First-principles data

Q: What does DD-PBE0 on HSE06 geometries give for the scandium–copper complex ($\mathrm{Sc_{Hf}}$–$\mathrm{Cu_{i}}$) in monoclinic hafnium oxide in P2$_{1}$/c, No. 14 (charge -1, spin 1/2, about C1 symmetry, nucleus: Hf with 7 O at 2.08 to 2.26 Å and 1 Cu at 2.68 Å, 2.68 Å from the atom with the most spin) (remark: this charge is never the stable one)?
A: The atomic spin population (Voronoi partitioning) is 0.102 electrons.

Task: estimate the r2SCAN molecular dynamics result for the recoil ejection of SiF3 from the surface of rearranged form of amorphous SiO2 with OH, then modified (added HF: 5.5 per nm²) (kick along the outward normal to the group SiF3 as a whole, which has 2 Si-O bonds to the surface and whose Si lies 1.77 Å below the highest atom, 1.45 nm² cell at 0 K, one trajectory after a recoil of 23.74 eV) (remark: a learned potential made the glass).
Answer: normal kinetic energy of SiF$_{3}$ at 7.34 fs 21.52 eV, normal kinetic energy of SiF$_{3}$ at 14.55 fs 17.93 eV, normal kinetic energy of SiF$_{3}$ at 22.77 fs 14.47 eV, normal kinetic energy of SiF$_{3}$ at 32.82 fs 11.18 eV, normal kinetic energy of SiF$_{3}$ at 42.44 fs 8.66 eV and normal kinetic energy of SiF$_{3}$ at 55.77 fs 6.05 eV